GGA-PBEsol predicts that Al1 Mo2 (Cmcm, No. 63) has a ΔEf of -0.10 eV per atom. GGA-PBEsol predicts that MgNb2Ru3 (P4/mmm) has a ΔEf of -0.28 eV per atom. GGA-PBEsol gives Mo2VSi3 (Amm2) a ΔEf of -0.33 eV per atom. BEEF-vdW predicts that Bi4SSeTe4 (Pm) has a ΔEf of -0.27 eV per atom. HSE06 hybrid DFT predicts that Ir2 Ru1 W1 (P4/mmm, No. 123) (remark: doubtful: it includes the strain energy of another functional's geometry) has a ΔEf of -0.35 eV per atom. PET-OMat-S (machine-learned potential) gives Ca1 La1 S2 (R-3m, No. 166) a ΔEf of -2.11 eV per atom. r2SCAN meta-GGA predicts that Ag1 H1 Te1 (P21/m, No. 11) has a ΔEf of 0.06 eV per atom. HSE06 hybrid DFT predicts that At3 Ga2 (I41/amd, No. 141) (remark: doubtful) has a ΔEf of -0.47 eV per atom. rev-vdW-DF2 predicts that As5 P1 Sn6 (Cm, No. 8) (remark: doubtful: it includes the strain energy of another functional's geometry) has a ΔEf of -0.03 eV per atom. vdW-DF-cx predicts that sodium tetrathiotantalate (I-42m, No. 121) has a ΔEf of -1.30 eV per atom. HSE06 hybrid DFT gives Ga3 In1 Sb4 (Pmm2, No. 25) a ΔEf of -0.23 eV per atom. HSE06 hybrid DFT gives Ba1 I1 Na1 O6 Sr1 (F-43m, No. 216) a ΔEf of -1.80 eV per atom. DFT-LDA gives Ca1 O8 Se1 Zr2 (Cmmm, No. 65) (remark: doubtful: it includes the strain energy of another functional's geometry) a ΔEf of -2.71 eV per atom. DFT-LDA predicts that calcium metaphosphate (C2/m, No. 12) has a ΔEf of -2.59 eV per atom. As measured, CaP2O6 (amorphous) has a formation enthalpy of -587 kcal/mol, or -2.828 eV/atom (298 K, glassy). r2SCAN-L predicts that Ba1 Ir1 Zn3 (I4mm, No. 107) has a ΔEf of -0.27 eV per atom. r2SCAN meta-GGA gives Ag3 Au1 Pd4 Sc4 (Imm2, No. 44) a ΔEf of -0.68 eV per atom. vdW-DF3-opt1 predicts that Al1 Au1 Se4 Si1 (I-4, No. 82) has a ΔEf of -0.45 eV per atom. MACE-MPA-0 (machine-learned potential) gives Au4 Ni1 Pt3 (R-3m, No. 166) a ΔEf of 0.07 eV per atom. r2SCAN meta-GGA gives Sr2ScO4 (I4/mmm) a ΔEf of -3.00 eV per atom. PET-OMAD-S (machine-learned potential) predicts that Ge1 S2 Se2 Si1 (C2, No. 5) has a ΔEf of -0.41 eV per atom. DFT-LDA gives Ru2 V3 W1 (P4/mmm, No. 123) a ΔEf of -0.20 eV per atom. r2SCAN meta-GGA predicts that Mg2 Se3 Te1 Zn2 (C2, No. 5) has a ΔEf of -1.05 eV per atom. GGA-PBEsol gives TiCo5 (P-62m) a ΔEf of -0.14 eV per atom. optB88-vdW predicts that Ni7Hg (Fm-3m) has a ΔEf of 0.17 eV per atom. MS2 predicts that Au1 Ga1 Mg2 Sr1 (I4mm, No. 107) has a ΔEf of -0.45 eV per atom. PET-OMat-S (machine-learned potential) predicts that Nb3MoV8 (P-4m2) has a ΔEf of -0.06 eV per atom. HSE06 hybrid DFT predicts that Na4ZnAsP (R3m) has a ΔEf of -0.47 eV per atom. HSE06 hybrid DFT gives C3 Ti2 Zr1 (Immm, No. 71) a ΔEf of -0.94 eV per atom. r2SCAN meta-GGA predicts that WAlO4 (P21/c) has a ΔEf of -2.56 eV per atom. rVV10 predicts that Pt3 Se4 Te2 (C2/m, No. 12) has a ΔEf of -0.34 eV per atom. r2SCAN meta-GGA predicts that Cu1 Nb1 Rh2 (P4/mmm, No. 123) has a ΔEf of -0.42 eV per atom. HSE06 hybrid DFT gives Al1 Cr1 (Cmcm, No. 63) (remark: doubtful: it relaxed to a cell whose proportions differ from the given one's by over 8%) a ΔEf of 0.05 eV per atom.